O1-nickel dioxide / r2SCAN+U / shear modulus μ: 43 GPa / modulus of elasticity: 106 GPa
Al2GaMg [P4/mmm, tetragonal], (113)-oriented surface / r2SCAN+rVV10 / surface energy σ: 0.93 J m-2
Sn2Mn3Li3 [C2/m, monoclinic], (001)-oriented surface / r2SCAN / vacuum work function: 2.67 eV
Sr2NiPdH6 [Fm-3m] / r2SCAN / K0: 85 GPa
Zn2NiBa16Si29 [Pmm2, orthorhombic] / PBEsol / volume: 24.3 Å^3/atom
Al2ZnSiN4 [Pmn21, orthorhombic] / r2SCAN / volume: 10.3 Å^3/atom
CuSrBSe3 [P63/m, hexagonal] / HSE06 / volume: 26.9 Å^3/atom
Ga2Y6O [P21/c, monoclinic] / r2SCAN / ΔHf: -1.03 eV/atom
Ta2ScS6 [P-31m, trigonal] / r2SCAN+rVV10 / total magnetic moment per atom: 0.00 μB per atom
magnesium silicon nitride (MgSiN2) [P41212, tetragonal] / r2SCAN, of the electrons alone, at long wavelengths / birefringence δ: 0.024 / refractive index (RI): 2.004
CdZn2I6 [Fdd2], (001) surface / r2SCAN+rVV10 / surface energy σ: 0.15 J m-2
CsAu3In6 [R-3m] / r2SCAN / ΔHf: -0.29 eV/atom
AlBAs2 [I-42d], temperature: 300 / r2SCAN / maximum directional lattice thermal conductivity at room temperature from the Boltzmann transport equation with r2SCAN: 95.63 W m-1 K-1 / κL (avg., isotopically pure, 300 K, r2SCAN-BTE): 91.45 W m-1 K-1 / four-phonon contribution to the total scattering rate of heat-carrying phonons at room temperature (BTE, r2SCAN): 6.6 % / phonon mean free path at 50% cumulative lattice thermal conductivity at room temperature (BTE, r2SCAN): 501.6 nm / lattice thermal conductivity along the a axis at room temperature from the Boltzmann transport equation with r2SCAN: 95.63 W m-1 K-1 / component of the lattice thermal conductivity tensor along b at room temperature (DFT-r2SCAN, BTE): 95.63 W m-1 K-1
TiV2O3 [P-3m1] / HSE06 / calculated Eg^dir: 1.55 eV
AlPt2Si3 [P-4m2, tetragonal], (100)-oriented surface / r2SCAN / vacuum work function: 4.69 eV
GaZnIr [Fdd2, orthorhombic], (110)-oriented surface / r2SCAN / surface energy σ: 1.61 J m-2
Al3Tl4Ge3O12F [P-43n, cubic] / r2SCAN / volume: 18.2 Å^3/atom
HgAgBa4SiSb [P4/mmm, tetragonal] / r2SCAN+rVV10 / total magnetic moment per atom: 0.00 μB per atom
Lu2PSe [I41/amd, tetragonal] / r2SCAN+rVV10 / total magnetic moment per atom: 0.00 μB per atom
LaBaSbTe [R3m, rhombohedral] / HSE06 / calculated E_gap: 0.90 eV
Si3C2N6 [R-3c, rhombohedral] / HSE06 / volume: 8.8 Å^3/atom
Sc2GaGeO2 [P4/mmm] / PBEsol / ΔHf: -2.13 eV/atom
Au6Sc2Y [Immm, orthorhombic], (211)-oriented surface / r2SCAN / vacuum work function: 3.77 eV
ZnCuO2 [P42/mmc, tetragonal], temperature: 300 / HSE06 / four-phonon scattering fraction for heat-carrying phonons at room temperature (BTE, HSE06): 8.4 % / phonon MFP at 50% of cumulative κL at room temperature from the HSE06 Boltzmann transport equation: 50.5 nm / HSE06 isotope effect P = κ_pure/κ_nat − 1 on the lattice thermal conductivity at room temperature: 5.8 %